In-substituted 4H-SiC (P63mc, dopant concentration 3.8×10²⁰ cm⁻³, 0.781% of Si positions) (periodic array of neutral dopants, site beside 4 C (hexagonal), at the undoped r2SCAN lattice, site symmetry 3m) was studied in r2SCAN (remark: not checked against measurements; another form is close in energy, and other methods may prefer it), where its interatomic distance from In averaged over its first nearest neighbors (1NN) equals 2.126 Å, its min. NN distance of In equals 2.113 Å, its longest bond distance from In to its first coordination shell equals 2.130 Å, its displacement Δr of In relative to the host lattice site equals 0.02 Å, its spin magnetic moment per dopant atom equals 0.44 Bohr magnetons and its average nearest-neighbor distance of the replaced atom in the undoped crystal equals 1.888 Å.